DFT results

According to r2SCAN meta-GGA, Y2NpN4 (space group Pbam) has a modulus of rigidity of 85.3 GPa, an E of 220 GPa, a Poisson's ratio of 0.29, a D_calc of 7.97 g/cc, a bulk modulus −V(∂P/∂V) of 173 GPa and a Ranganathan–Ostoja-Starzewski anisotropy index of 0.63. According to r2SCAN meta-GGA, MnTa2Se4 (space group C2/m) has a modulus of rigidity of 42.6 GPa, an E of 109 GPa, a Poisson's ratio of 0.28, a D_calc of 8.58 g/cc, a bulk modulus −V(∂P/∂V) of 79.7 GPa and a Ranganathan–Ostoja-Starzewski anisotropy index of 0.76. According to r2SCAN meta-GGA, F1 O7 Sb3 (space group No. 65) has a modulus of rigidity of 121 GPa, an E of 306 GPa, a Poisson's ratio of 0.26, a D_calc of 6.30 g/cc, a bulk modulus −V(∂P/∂V) of 210 GPa and a Ranganathan–Ostoja-Starzewski anisotropy index of 1.5. At the r2SCAN meta-GGA level, Hf2 N1 Zr1 (space group No. 65) shows a modulus of rigidity of 80.9 GPa, an E of 204 GPa, a Poisson's ratio of 0.26, a D_calc of 10.9 g/cc, a bulk modulus −V(∂P/∂V) of 143 GPa and a Ranganathan–Ostoja-Starzewski anisotropy index of 1.0. Measurements on Li3PO4 (Pnma) find a density of 2.45 g/cm³ (orthorhombic (S1_2)). At the r2SCAN meta-GGA level, gamma-Li3PO4 shows a modulus of rigidity of 44.0 GPa, an E of 111 GPa, a Poisson's ratio of 0.26, a D_calc of 2.46 g/cc, a bulk modulus −V(∂P/∂V) of 76.2 GPa and a Ranganathan–Ostoja-Starzewski anisotropy index of 0.19. According to r2SCAN meta-GGA, F8 La1 Sr2 (space group No. 71) has a modulus of rigidity of 35.2 GPa, an E of 91.2 GPa, a Poisson's ratio of 0.30, a D_calc of 5.06 g/cc, a bulk modulus −V(∂P/∂V) of 73.7 GPa and a Ranganathan–Ostoja-Starzewski anisotropy index of 0.97. At the r2SCAN meta-GGA level, Au1 Ni1 Sn2 (space group No. 164) shows a modulus of rigidity of 40.0 GPa, an E of 107 GPa, a Poisson's ratio of 0.34, a D_calc of 10.5 g/cc, a bulk modulus −V(∂P/∂V) of 110 GPa and a Ranganathan–Ostoja-Starzewski anisotropy index of 0.73. According to r2SCAN meta-GGA, La2Al3Si4 (space group Cmce) has a modulus of rigidity of 51.1 GPa, an E of 126 GPa, a Poisson's ratio of 0.23, a D_calc of 4.39 g/cc, a bulk modulus −V(∂P/∂V) of 78.3 GPa and a Ranganathan–Ostoja-Starzewski anisotropy index of 0.22. According to r2SCAN+rVV10, F1 N1 Sn2 Sr6 (space group No. 225) has a modulus of rigidity of 35.2 GPa, an E of 82.8 GPa, a Poisson's ratio of 0.18, a D_calc of 4.72 g/cc, a bulk modulus −V(∂P/∂V) of 42.7 GPa and a Ranganathan–Ostoja-Starzewski anisotropy index of 0.01. According to r2SCAN meta-GGA, Pt1 Sn2 Y6 (space group No. 189) has a modulus of rigidity of 29.0 GPa, an E of 75.8 GPa, a Poisson's ratio of 0.31, a D_calc of 6.38 g/cc, a bulk modulus −V(∂P/∂V) of 66.3 GPa and a Ranganathan–Ostoja-Starzewski anisotropy index of 0.87. At the r2SCAN meta-GGA level, Ca1 Zn5 (space group No. 191) shows a modulus of rigidity of 47.5 GPa, an E of 117 GPa, a Poisson's ratio of 0.23, a D_calc of 5.97 g/cc, a bulk modulus −V(∂P/∂V) of 72.5 GPa and a Ranganathan–Ostoja-Starzewski anisotropy index of 0.22. According to r2SCAN meta-GGA, HfAgZn (space group P4/nmm) has a modulus of rigidity of 45.1 GPa, an E of 119 GPa, a Poisson's ratio of 0.32, a D_calc of 11 g/cc, a bulk modulus −V(∂P/∂V) of 112 GPa and a Ranganathan–Ostoja-Starzewski anisotropy index of 2.1.